Relaxed structures from a DFT study of the reaction SiHCl3* → SiCl3* + H* on Si-terminated IrSi(011) (axes b < a < c) precovered with 3.8 PF3 per nm²

They can include metastable forms and reference structures, such as a clean host or a free molecule. Learned potentials proposed many of the starting structures, and made any amorphous part.

A slab (F18Ir48P6Si48), relaxed in rev-vdW-DF2 with the first 48 atoms held:
120
Lattice="13.176 0 0 -5.5698 11.9409 0 0 0 25" pbc="T T F"
Si 6.923 2.416 6
Si -0.296 2.818 6
Si 2.237 5.401 6
Si 8.194 5.803 6
Si -2.449 8.386 6
Si 3.507 8.788 6
Si 6.04 11.371 6
Si -1.179 11.774 6
Ir 0.398 0.6 6.788
Ir 4.62 2.107 6.788
Ir 8.888 3.585 6.788
Ir -0.066 5.092 6.788
Ir 4.201 6.571 6.788
Ir 8.423 8.078 6.788
Ir -0.485 9.556 6.788
Ir 3.737 11.063 6.788
Ir 6.696 0.194 7.05
Ir 10.963 1.672 7.05
Ir 2.009 3.179 7.05
Ir 6.277 4.657 7.05
Ir -2.677 6.164 7.05
Ir 1.59 7.643 7.05
Ir 5.812 9.15 7.05
Ir -3.096 10.628 7.05
Si 2.703 0.961 7.837
Si 8.66 1.364 7.837
Si 11.193 3.947 7.837
Si 3.973 4.349 7.837
Si 6.506 6.932 7.837
Si -0.713 7.334 7.837
Si 1.82 9.917 7.837
Si 7.777 10.319 7.837
Si 12.434 0.724 8.916
Si 5.215 1.126 8.916
Si 7.747 3.709 8.916
Si 0.528 4.111 8.916
Si 3.061 6.694 8.916
Si 9.018 7.096 8.916
Si -1.625 9.68 8.916
Si 4.331 10.082 8.916
Ir 10.131 0.415 9.704
Ir 1.222 1.894 9.704
Ir 5.444 3.401 9.704
Ir 9.712 4.879 9.704
Ir 0.758 6.386 9.704
Ir 5.025 7.864 9.704
Ir -3.929 9.371 9.704
Ir 0.339 10.849 9.704
Ir 7.536 1.5 9.896
Ir -1.374 2.99 9.911
Ir 2.848 4.488 9.908
Ir 7.113 5.978 9.914
Ir -1.843 7.474 9.909
Ir 2.415 8.952 9.902
Ir 6.65 10.457 9.907
Ir -2.271 11.937 9.907
Si 9.504 2.663 10.71
Si -1.176 5.271 10.726
Si 3.545 2.241 10.756
Si 4.775 5.669 10.762
Si 7.356 8.228 10.79
Si 0.095 8.639 10.783
Si 2.686 11.194 10.769
Si -4.59 11.619 10.786
Si 6.122 2.474 11.836
Si 1.489 5.464 11.838
Si 3.87 8.149 11.844
Si 0.108 2.101 11.87
Si 8.582 5.184 11.856
Si -3.223 8.449 11.88
Si -0.831 11.1 11.852
Si 5.285 11.428 11.875
Ir 6.871 0.256 12.481
Ir 2.217 3.242 12.512
Ir 6.254 4.874 12.507
Ir 1.588 7.839 12.539
Ir 6.008 9.242 12.541
Ir -3.104 10.82 12.546
Ir 10.969 1.843 12.553
Ir -2.525 6.276 12.597
Ir 8.339 2.891 12.753
Ir -0.487 4.3 12.762
Ir 4.252 1.332 13.208
Ir 3.621 5.851 13.196
Ir 7.986 7.259 13.239
Ir -1.033 8.846 13.187
Ir 3.34 10.268 13.174
Ir 7.484 11.867 13.222
Si 0.991 10.023 13.348
Si 9.073 0.694 13.365
Si 1.926 1.065 13.397
Si 4.441 3.656 13.375
Si 10.343 4.036 13.358
Si -0.252 6.571 13.369
Si 5.633 7.054 13.353
Si 8.218 9.61 13.441
P 5.011 0.978 15.242
P 2.84 5.739 15.265
P 8.053 6.497 15.322
P -1.59 8.892 15.32
P 3.665 9.757 15.297
P 12.661 0.342 15.357
F 6.188 1.91 15.729
F 1.877 4.563 15.691
F 4.417 8.453 15.806
F 0.022 11.56 15.813
F 11.403 1.105 15.925
F 9.174 5.525 15.863
F 6.826 5.675 15.893
F 2.012 6.91 15.922
F -2.432 10.076 15.945
F 0.568 1.3 16.022
F -2.396 7.704 15.979
F 4.48 10.783 16.173
F 2.417 9.654 16.261
F 4.016 1.273 16.434
F 3.903 5.567 16.416
F -0.407 8.901 16.362
F 7.181 11.131 16.434
F 8.105 7.578 16.468
